Calculated properties

r²SCAN+rVV10 run on adsorbed WCl5 on hydroxylated anatase-TiO2(001), 4.7 terminal OH/nm², not dissociated, surface concentration 0.78E14 cm-2 (remark: the real surface's reconstruction is left out; a bond of the surface opens) finished: d_min(Cl_ads-Ti_surf) = 2.41 Å, d_min(W_ads-O_surf) = 1.82 Å, shortest H-bond distance r(H···Cl), surface O-H donor = 2.43 Å, maximum change in W–Cl bond length upon adsorption = 0.373 Å
rev-vdW-DF2//r²SCAN+rVV10 run on bare Ru(0001) facet, reaction SiH2Cl2 → SiH2Cl* + Cl* (dissociative adsorption), lateral cell area of 1.01 nm² (remark: not checked against measurements; other bonds change too) finished: ΔE_rxn from the separated reactants to the product = -3.47 eV
r²SCAN+rVV10 run on bare a-InGaZnO4 surface, C atom (in C2H5; bonded to 2 H and C, and to In of the surface) of reacted ZnEt2 (split into C2H5Zn (on O) and C2H5 (on In)), surface concentration Γ = 0.86 nm⁻² (remark: one small patch, and a learned potential made the glass; other products may be lower) finished: interatomic distance between bonded C and H atoms = 1.09 Å, length of the C–C bond = 1.53 Å, distance from adsorbate C to the bonded surface In atom = 2.16 Å, vertical distance above the highest heavy atom of the adsorbate-free surface = 1.0 Å
ωB97M-V//PBE0-D3(BJ) run on the gas-phase reaction BCl2(acac) → BCl2 + acac, acac: acetylacetonato (remark: not checked against measurements) finished: bond dissociation enthalpy (BDE) at 298 K = 568.2 kJ/mol, free energy change ΔG for the reaction at 298 K, 1 bar = 503 kJ/mol, free energy change ΔG for the reaction at 500 K, 1 bar = 458 kJ/mol, free energy change ΔG for the reaction at 700 K, 1 bar = 414 kJ/mol
B2GP-PLYP-D3(BJ)//ωB97X-D3(BJ) run on the gas-phase ion-pair formation e⁻ + Mo(NtBu)Br → MoBr⁻ + NtBu⁺ (rearranged) + e⁻ (remark: not checked against measurements) finished: thermochemical reaction threshold ΔE(0 K) = 9.70 eV
r²SCAN+rVV10 run on one Mn atom on suspended single-layer 1H-WSe2 with a vacancy cluster of one W plus three nearest-neighbour Se atoms, cut from the top face, where the adatom comes to rest from above, 2D periodic sheet model with 77 atoms finished: HOMO energy relative to the vacuum level on the atom's side = -5.21 eV, LUMO level, with the atom-side vacuum level as zero = -4.76 eV
LAK on r²SCAN geometries run on amorphous In-Ga-Zn oxide (In:Ga:Zn = 10:1:1), In atom (neighbours O at 2.02, 2.06, 2.07 and 2.08 Å; nearest metal In at 3.14 Å; 3.05 Å from the defect) at an O vacancy holding one H (charge 0; as H on metal; the missing O was bonded to 3 In; nearest metals In at 2.1 Å, In at 2.1 Å, In at 3.1 Å, In at 3.7 Å and Ga at 3.7 Å) (remark: not checked against measurements; a learned potential made the glass; it may ionize in a larger cell; the isotropic part lacks core polarization; this form is never the stable one in HSE06) finished: Fermi contact term for ¹¹⁵In = 346 MHz, principal value of A(¹¹⁵In) with the smallest magnitude = 339 MHz, intermediate-magnitude principal value of the ¹¹⁵In hyperfine tensor = 339 MHz, ¹¹⁵In HFCC (largest-magnitude principal component) = 362 MHz
DFT-r2SCAN run on ZrB2 (P6/mmm), Al migration by the vacancy mechanism, on Zr's site, paired with a vacancy of Zr finished: Q_Bader(Al), lowest-energy state = 2.28 e, μ(Al) in the lowest-energy state = 0.0 Bohr magnetons, relaxation volume Ω_rel of the lowest-energy state = -8.3 Å³, closest Al-B contact in the lowest-energy structure = 2.41 Å
HSE06 ΔSCF on r²SCAN+rVV10 geometries run on low-cristobalite SiO2 (101) facet terminated by single silanols at 4.9/nm², Hf atom (in C6H20Hf2N3O3; bonded to 2 O and 3 N) of the adsorbed product of the step Hf-O-H* + Hf(NMe2)4 → Hf-O-Hf(NMe2)3* + HNMe2 (earlier: HfCl4 binds at O-H and loses Cl as HCl, then H2O replaces the grafted group's Cl with OH, releasing HCl (three times)), surface concentration Γ = 0.61 nm⁻² (remark: not checked against measurements; the product may have lower forms; less sure for a transition metal in a compound) finished: Hf 4f7/2 binding energy shift relative to Hf bonded to 4 N in gas-phase Hf(NMe2)4 = 0.53 eV
r²SCAN+rVV10 run on W (110), bare, bis(dimethylamino)dimethylsilane adsorbed, slab cell with a surface area of 1.13 nm² finished: E_ads of the molecule (negative = bound) = -1.95 eV
r²SCAN ΔSCF on r²SCAN+rVV10 geometries run on bare (0001)-oriented cobalt surface, I atom (bonded to 3 Co of the surface; one of 2 alike) of reacted SiH2I2 (split into SiH (on Co), H (on Co) and 2 × I (on Co)), surface concentration Γ = 1.19 nm⁻² (remark: its lab check passed, but had no case like this; other products may be lower) finished: I 3d5/2 core-level binding energy relative to E_F (calibrated against one experimental peak) = 619.54 eV
r²SCAN+rVV10 run on 2-atom molybdenum nucleus on the clean monoclinic HfO2(-111) surface, lowest-lying isomer found, unreacted with the support (remark: this method missed its lab check; rests on an intact structure that is metastable against reacting with the surface) finished: energy gain per atom on clustering of isolated adatoms (positive if clustering is favourable) = 1.49 eV, dissociation energy for loss of one atom as an isolated adatom = 2.98 eV